Computed values

compound & case & functional & remark & ruthenium–hydrogen bond length [angstrom] & lower end of the Ru–Ru bond-length range [angstrom] & largest bonded Ru–Ru distance [angstrom] & ruthenium–carbon bond distance to the adsorbate [angstrom] \\
\hline
bare Ru(0001) & surface Ru atom (bonded to H and 9 Ru, and to C of the adsorbate; level with the adsorbate-free surface's top heavy atom; one of 5 alike) beside intact adsorbed (2,4-dimethylpentadienyl)(ethylcyclopentadienyl)ruthenium, coverage 0.99 per nm² & r2SCAN+rVV10 & partly dissociated, with a bond stretched by over 18% & 1.93 & 2.58 & 2.77 & 2.33 \\